Simulation summary

- Mo80O20 in amorphous form, quenched from the melt: DFT (PBEsol) (remark: a learned potential made the glass) typical distance from O to the nearest O 2.55 Å, typical distance from O to the nearest Mo 2.04 Å, typical distance from Mo to the nearest Mo 2.53 Å